DFT results

Crystal	Symmetry	Functional	Shear modulus [GPa]	Young modulus [GPa]
Al₇C₃N₃	No. 186	PBEsol	102	256
MgIrIn	No. 47	r2SCAN	56	143
MgHgSi₂P₄	No. 82	r2SCAN	41	106
Bi₂Si₃O₉	No. 176	r2SCAN+rVV10	49	118
Cu₄Al	No. 198	r2SCAN	56	148
SiTe	No. 36	r2SCAN+D4	17	43
Sr₂Mg(BO₃)₂	No. 12	r2SCAN	55	142
ScZr₆N₈	No. 225	r2SCAN	169	411